{"compound": "InAsS", "space_group": "P21/m", "system": "+1.6% uniaxial strain along [100]", "method": "BEEF-vdW", "lowest zone-center optical phonon frequency (negative if imaginary) [1/cm]": 45.91}
{"compound": "W5Nb4", "space_group": "C2/m", "method": "DFT-HSE06", "calculated E_gap [eV]": 0.00}